DFT results

Task: estimate the r2SCAN on r2SCAN+rVV10 geometries result for an antipolar Pbca Hf₀.₅Zr₀.₅O₂ (100) slab in vacuum (6 cation layers) (indexed with a = 10.0 Å, b = 5.2 Å, c = 5.1 Å, alternating Hf/Zr layers, coverage of 2 H₂O per 27 Å² surface cell on each side) (remark: the same calculation in r2SCAN+rVV10 missed its lab check; the bare film is only metastable).
Answer: E_ads per H₂O on the clean slab (negative if exothermic) -1.758 eV

Task: estimate the r2SCAN+rVV10 result for a free-standing slab model of the (011) surface of polar orthorhombic Pmn2_1 HfO₂ containing 5 cation layers (indices for (a, b, c) = (3.4, 5.1, 3.8) Å, substitutional NH on O sites, 2 per 43 Å² on each side) (remark: not checked against measurements; includes the effect of the field from its faces' net charge; it may have no barrier to the lower form; rough, as the bare film leaves this phase; only metastable).
Answer: ΔE per O → NH substitution vs. the bare slab (NH₃ in, H₂O out, negative if favorable) 1.963 eV

Q: What does r2SCAN on r2SCAN+rVV10 geometries give for a substrate-free ZrO₂ film with a thickness of 12 cation layers, cut parallel to the (101) plane of the polar Pca21 crystal (polarized along c, with F⁻ adsorbates on the positive surface and fluorine substituted for oxygen on the negative, each at a coverage of 1 per 37 Å²) (remark: not checked against measurements; rough, as the bare film leaves this phase)?
A: The formation energy per surface charge pair from the bare film and HF, with H₂O as byproduct (negative values are favorable) is -3.196 eV.